Calculations on RhF$_6$ adsorbed on Rh(111) already carrying 6.0 NH adsorbates per square nanometre (1.01 nm² of surface per periodic cell) with RPBE//rev-vdW-DF2 (remark: the same calculation in rev-vdW-DF2 missed its lab check on clean surfaces; the layer rearranges into a higher form than its reference, and a lower one may exist) yield an adsorption energy (negative if bound) of -3.51 eV and a change in adsorption energy from the clean surface (positive if weaker) of -0.45 eV.
With r²SCAN+rVV10, we obtain for OH-terminated MgO(111) (initial bridging hydroxyl density 13.1 nm⁻²) with HCl adsorbed at a coverage of 1.1 nm⁻² (simulation cell with a 0.92 nm² cross-section parallel to the surface) (remark: from a provisional projection) a mean ICOHP of the intact back bonds to Mg before the modification (surface O bonded to 1 H of the added atoms) of -1.52 eV and a mean ICOHP of the intact back bonds to Mg after the modification (surface O bonded to 1 H of the added atoms) of -0.86 eV.
Calculations on B on C's site next to Mg on Si's site in 4H-SiC [P63mc] (4H polytype, charge 0, spin 1/2, on the hexagonal site of Si and the quasi-cubic site of C, about C1 symmetry, nucleus: Si with 4 C at 1.86 to 1.89 Å, 1.86 Å from the atom with the most spin, the lower in isotropic coupling's size of 2 such) with HSE06 (remark: this charge is never the stable one; the isotropic part lacks core polarization) yield a principal ²⁹Si hyperfine value (smallest in size) of 25.4 MHz, a principal ²⁹Si hyperfine value (middle in size) of 25.5 MHz and a principal ²⁹Si hyperfine value (largest in size) of 26.9 MHz.
With HSE06-D3(BJ)//r²SCAN+rVV10, we obtain for the reaction O-Ni(acac)* + N2H4 → O-Ni(NHNH2)* + Hacac (co-reactant's ligand exchange; following O-H* + Ni(acac)2 → O-Ni(acac)* + Hacac; the grafted Ni is bonded to one O and one OH of the surface) on α-cristobalite SiO2(101) with 4.9 single silanols per nm² (1.63 nm² cell) (remark: r2SCAN+rVV10 missed its lab check on barriers; a spin crossing wasn't calculated) an activation barrier (from the adsorbed state) of 1.20 eV, a transition-state energy (relative to the separated reactants) of 0.26 eV, a reverse barrier (largest rise from a minimum to a saddle) of 0.00 eV and an overall barrier (largest rise from any state to a later one, desorption included) of 2.51 eV.